Simulation summary

RPBE ΔSCF on r2SCAN+rVV10 geometries run on bare Cu(111) surface, surface Cu atom (bonded to H and 9 Cu; 0.1 Å above the adsorbate-free surface's top heavy atom) beside intact adsorbed SiHMe3, at a coverage of 1.14/nm² (remark: its lab check passed, but had no case like this) finished: Fermi-referenced Cu 2p3/2 XPS binding energy calibrated to a single measured peak = 932.81 eV, Cu 2p3/2 chemical shift referenced to the substrate's own Cu 2p3/2 line = 0.00 eV
r2SCAN+rVV10 run on SiH4 adsorbate on a bare diamond(100) slab, symmetric (2×1) dimer reconstruction, molecular adsorption, coverage 0.99 nm⁻² (remark: a lower magnetic state wasn't used; at best metastable, as a reacted form is lower in r2SCAN+rVV10) finished: smallest interatomic distance between non-bonded adsorbate Si and surface C atoms = 3.46 angstrom, largest Si-H bond length change, adsorbed minus free molecule = 0.003 angstrom
rev-vdW-DF2//r2SCAN+rVV10 run on β-Si3N4(0001) with 6.0 OH and 6.0 NH per nm², reaction O-H* + HfCl4 → O-HfCl3* + HCl (first ligand exchange), 1.50 nm² cell (remark: r2SCAN+rVV10 missed its lab check on barriers; a lower path may exist) finished: forward reaction barrier from the adsorbed state = 1.11 eV, TS energy vs. separated reactants = 0.29 eV, reverse activation energy from an intermediate = 0.54 eV, energetic span δE, max(Ej − Ei) with state j after state i, desorption included = 1.25 eV
PBEsol run on cubic CuPt7 [Fm-3m] (remark: not checked against measurements) finished: spin-summed Fermi surface area = 62.9 Å⁻², vF (Fermi-surface average) = 5.43 ×10⁵ m/s, electronic density of states at the Fermi energy, N(EF) = 1.25 states/(eV atom)
PBEsol run on N_i in a supercell of amorphous HfO2 between TaN(001) electrode slabs, separation of 2.1 Å from the electrode's top atomic plane facing interface 1, areal concentration 8.0×10¹³ cm⁻² (remark: one site in one model) finished: ΔN_Bader of the electrode due to the defect (positive for electrons gained) = -0.91, Bader effective charge of the N atom (negative = electrons gained) = -1.65 e
ωB97M-V//ωB97X-D3(BJ) run on dissociative ionization channel e⁻ + C5F10O → CF3C(O)C(CF3)2⁺ + F + 2e⁻ (gas phase, cation as an ion–neutral complex), parent molecule: perfluoro(3-methyl-2-butanone) finished: Eth (thermochemical, 0 K) = 12.15 eV
RPBE run on O migration along the Ti-terminated Cu(111)/TiN(111) coincidence interface, 4:3 heterointerface supercell, azimuthal angle 30°, misfit strain of -2.4% and -2.4% accommodated in TiN (remark: the same calculation in r2SCAN missed its lab check; an idealized interface) finished: E(substitutional O) − E(most stable O state there) = 0.41 eV, interstitial oxygen energy relative to the most stable oxygen state there = 0.00 eV
harmonic transition-state theory on RPBE//rev-vdW-DF2 run on Br loss from CH3Br* to give CH3* and Br* on the Si-terminated (10-11) facet of hexagonal-phase MoSi2 finished: lg(k_fwd/s⁻¹) at 200 °C = 1.5, lg(k_fwd/s⁻¹) at 300 °C = 3.3, lg(k_fwd/s⁻¹) at 400 °C = 4.5, log10 of the fraction of gas-phase collisions with the surface that lead to reaction at 300 °C = -12.5
ωB97M-V//ωB97X-D3(BJ) run on gas-phase release of a singly charged hydrogen cation from ZrH2Cl⁺ to form ZrHCl (remark: not checked against measurements) finished: energy change on dissociation at 0 K = 9.10 eV
DD-r2SCAN run on monoclinic HfO2 [P2_1/c], substitutional cobalt impurity at the hafnium site, μ_tot(q = +1) = 4 μB, μ_tot(q = 0) = 5 μB, q = +1 in a metastable atomic configuration (remark: the same atoms are lower as another defect; may be a broken-symmetry spin state) finished: configuration coordinate displacement ΔQ for the +1/0 transition = 3.42 amu^½ Å, largest atomic displacement between the +1 and 0 charge states = 0.16 angstrom
rev-vdW-DF2 run on clean cobalt (0001) surface, ordered monolayer of the sulfonic acid C18H38O3S (R-SO3H → RSO3* + ½ H2, R = octadecyl) (remark: this kind of calculation missed its lab check) finished: most favourable monolayer density in terms of energy per molecule (of 3.17, 3.81 and 4.76) = 4.76 molecules/nm²
r2SCAN ΔSCF on r2SCAN+rVV10 geometries run on hydroxylated monoclinic ZrO2(-111), with 4.5 bridging OH per nm², O atom (in C3H5O2; bonded to C; accepting 2 H bonds from O) of reacted EtCOOH (split into C3H5O2 (on Zr) and H (on O)), coverage 0.75 per nm² (remark: its lab check passed, but had no case like this; other products may be lower) finished: O 1s binding energy (referenced to the vacuum level of the adsorbate-free surface, calibrated to one measured line) = 536.31 eV, O 1s chemical shift referenced to the substrate's own O 1s line = 1.65 eV, O 1s XPS shift due to initial-state effects, measured from the substrate's own peak = 0.41 eV, O 1s final-state shift vs. the substrate line = 1.24 eV
r2SCAN run on a-InGaZnO4 at a low density of 5.53 g/cm³, O atom (bonded to 1 In, 1 Ga and 1 Zn; 2.99 Å from the defect) at interstitial H (charge -1; as a hydroxyl; nearest metals Ga at 2.4 Å, In at 2.6 Å, In at 2.8 Å, Ga at 2.8 Å and In at 2.8 Å) (remark: not checked against measurements; a learned potential made the glass; the structure isn't a minimum in HSE06; metals trap two of the electrons, and in HSE06 such forms are almost never as stable as charge +1; includes a lasting rearrangement of the glass; without the cell's charged background, about 0.2 eV higher per unit of positive charge; with the core hole its sign may differ) finished: initial-state O 1s core-level binding energy shift relative to the O average in the defect-free film = 0.26 eV, initial-state chemical shift of the O 1s XPS binding energy from the same atom's defect-free value = 0.22 eV
RPBE ΔSCF on r2SCAN+rVV10 geometries run on bare Ir(111) surface, surface Ir atom (bonded to 9 Ir, and to Cl and Si of the adsorbate; level with the adsorbate-free surface's top heavy atom) beside reacted SiH2Cl2 (split into Cl2Si (on Ir) and 2 × H (on Ir)), at a coverage of 0.98/nm² (remark: its lab check passed, but had no case like this; other products may be lower) finished: Fermi-referenced Ir 4f7/2 XPS binding energy calibrated to a single measured peak = 60.45 eV, Ir 4f7/2 chemical shift referenced to the substrate's own Ir 4f7/2 line = -0.36 eV
PBEsol on HSE06 geometries run on α-Al2O3, hydrogen in an interstitial position next to a substitutional silicon impurity at the aluminum site, charge +1, spin 1/2, about C1 symmetry, nucleus: O with 4 Al at 1.84 to 1.98 Å and 1 H at 2.03 Å, 2.03 Å from the atom with the most spin (remark: this charge is never the stable one) finished: Fermi contact hyperfine coupling a_iso of ¹⁷O = -36.2 MHz, ¹⁷O anisotropic hfi parameter (A∥ − a)/2 = -9.13 MHz, ¹⁷O quadrupole coupling constant = 2.05 MHz, ∫(ρ↑ − ρ↓) dV over the atom's Voronoi cell = 0.053 electrons
PBEsol on r2SCAN geometries run on Ru-site Rh in amorphous Ru50Ta50, averaged over sites (remark: the same calculation in r2SCAN missed its lab check; a learned potential made the glass; only 2 sites gave a value; sites were chosen for an easy hop of the host's atom) finished: difference in vacancy-mediated diffusion activation energy from Ru self-diffusion, taken as barrier difference less vacancy binding energy = -0.06 eV